Calculated properties

formula, space group, case, method, result
rhombohedral RbCd₄As₃, R3̄m, -, revPBE+D3(BJ), N(E) within ~0.4 eV of E_F 0.067 states/eV per atom
tetragonal PbO, -, "sheet, thickness of 2 layers", DFT (LDA), energy of cleavage 0.3 J/m^2